[PBEsol] orthorhombic La₄Pt₂CuAg₅ intermetallic (No. 42) (remark: doubtful: the cell and its end members may not have kept one structure): ΔH_mix relative to La₂PtCu₃ (Pmm2) and La₂PtAg₃ (Pmm2) = 16.93 meV per atom